{"compound": "hydroxyl-covered wurtzite-type ZnO(0001) bearing 5.6 bridge-bonded OH groups per square nanometer", "system": "surface O atom (bonded to H and 2 Zn; donating an H bond to O; 0.1 Å above the adsorbate-free surface's top heavy atom) beside the adsorbed product of the step O-In(NMe2)2* + H2O → O-In(NMe2)(OH)* + HNMe2 (earlier: In(NMe2)3 monomer binds at O-H and loses NMe2 as HNMe2), coverage 0.92 per nm²", "method": "r²SCAN ΔSCF on r²SCAN+rVV10 geometries", "remark": "its lab check passed, but had no case like this; the slab has an unscreened polarization field; the product may have lower forms", "final-state (screening) part of the O 1s shift (relative to the substrate's own line) [eV]": 0.72}
{"compound": "alpha-quartz GeO2", "space_group": "P3121", "system": "vacancy of Ge next to interstitial H, charge -3, atom: O with 1 H at 1.06 Å and 1 Ge at 1.72 Å, 1.1 Å from the defect", "method": "r²SCAN ΔSCF", "remark": "such values missed their lab check", "final-state (screening) part of the O 1s shift (relative to the perfect crystal) [eV]": 0.24}
{"compound": "amorphous ZrO2 on amorphous Al2O3", "system": "O atom (bonded to 3 Al at 1.80 to 1.85 Å; 4.0 Å from the defect's centre; 2.8 Å into the amorphous Al2O3 from the interface) at an O vacancy (charge +2; 0.5 Å into the amorphous Al2O3 from the interface) in a stack", "method": "PBEsol ΔSCF on HSE06 geometries", "remark": "atoms' shifts narrowly missed their lab check; one small model of the interface; includes a wider rearrangement of the stack", "final-state (screening) part of the O 1s shift (relative to the same atom without the defect) [eV]": -0.25}